HISS run on sapphire (Al₂O₃), Rh dopant on an Al site, net spin 1 μB at charge -3 and 0 μB at charge -4 (remark: one charge is never the lowest (negative U); an unsure charge correction; such values missed their lab check) finished: luminescence band width at 0 K for capture of a hole by the defect with charge -4 = 0.62 eV
PBE0-D3(BJ)//ωB97X-D3(BJ) run on MoOF₄ → MoF₄ + O (gas phase) (remark: not checked against measurements) finished: D_0 = 5.63 eV
HSE06 run on Si vacancy with added 3 H near the interface of SiO2 on Si(001) (model 3), 3.4 Å into the Si from interface 1 (remark: one site in one model) finished: net spin magnetic moment in charge state +1 = 0.00 μB
rev-vdW-DF2 run on MoO₂Cl/Mo(321) finished: shortest Mo_ads–Mo_surf distance = 2.49 Å, closest Cl(ads)–Mo(surf) contact = 2.55 Å, closest O(ads)–Mo(surf) contact = 1.99 Å, Mo–Cl bond distance in the adsorbate = 2.48 Å, maximum Mo–O bond distance in the adsorbate = 2.07 Å
LAK on r2SCAN geometries run on non-crystalline In–Ga–Zn oxide with [In]:[Ga]:[Zn] = 4:2:3, O atom (bonded to 1 In, 1 Ga and 2 Zn; 3.63 Å from the defect) at an O vacancy (charge +2; the missing O was bonded to 1 In, 2 Ga and 1 Zn; nearest metals In at 2.2 Å, Ga at 2.2 Å, Ga at 2.4 Å, Zn at 3.1 Å and Ga at 3.2 Å) (remark: such values missed their lab check; a learned potential made the glass; the structure isn't a minimum in HSE06) finished: electric quadrupole coupling constant C_Q of the O-17 nucleus = 1.83 MHz
HSE06 run on Si, interstitial Co atom, in its lowest form at each charge (remark: the spin is unsure) finished: change in defect formation energy at +1.5% volumetric strain under hydrostatic deformation, charge state 0 = -52 meV
r2SCAN+rVV10//rev-vdW-DF2 run on the reaction AlH(CH3)F* → AlHF* + CH3* on Al-terminated γ-TiAl(110) (remark: this method puts whole depositions too far uphill; the slab's lower magnetic state isn't used) finished: ΔE of reaction with adsorbates at infinite separation = 0.59 eV
HSE06 run on wurtzite ZnO with In on 12.5% of the cation sites and compensating vacancies on 6.25% of the cation sites, stress-free, one quasi-random Zn39In6O48 cell (remark: not checked against measurements) finished: static k value perpendicular to the c-axis at fixed strain = 8.40, static dielectric constant along c at fixed strain = 10.48
a collision-limit estimate on ωB97M(2)//PBE0-D3(BJ) run on gas-phase reaction InMe2(OCH2CF3) → InMe2 + OCH2CF3 (remark: not checked against measurements) finished: upper limit of log10 k∞ (k∞ in s⁻¹) at 200 °C = -20.9, upper limit of log10 k∞ (k∞ in s⁻¹) at 300 °C = -13.8, upper limit of log10 k∞ (k∞ in s⁻¹) at 400 °C = -8.7
r2SCAN run on non-crystalline In–Ga–Zn oxide with [In]:[Ga]:[Zn] = 2:1:1, O atom (bonded to 1 In, 1 Ga and 1 Zn; 3.54 Å from the defect) at an O vacancy (charge 0; the missing O was bonded to 3 In and 1 Zn; nearest metals Zn at 1.7 Å, In at 1.8 Å, In at 2.2 Å, In at 2.6 Å and Zn at 3.5 Å) (remark: not checked against measurements; a learned potential made the glass; with the core hole its sign may differ) finished: initial-state O 1s core-level shift (CLS) from the mean O binding energy in the defect-free film = 0.15 eV, ΔEB(O 1s, initial state) with respect to the same site in the defect-free cell = 0.10 eV
r2SCAN+rVV10 run on monoclinic (P21/c) Hf0.5Zr0.5O2 with Ba on 6.25% of the cation sites and compensating vacancies on 3.12% of the O sites, stress-free, one quasi-random Hf15Zr15Ba2O62 cell (remark: not checked against measurements) finished: relative energy with respect to the ferroelectric Pca2_1 phase = -13.0 meV per formula unit
DD-PBE0 run on Cl on O's site in amorphous In-Ga-Zn oxide (In:Ga:Zn = 2:3:1), at an O site originally bonded to Ga at 1.86 Å, Zn at 2.05 Å, In at 2.10 Å, In at 2.30 Å, Fermi level at the conduction band minimum, against ½Cl2 and ½O2 (remark: a learned potential made the glass; not checked against measurements; one site in one model; the ion has left its site, so it's more like an interstitial near a neutral vacancy) finished: E^f (q = -1) = 2.92 eV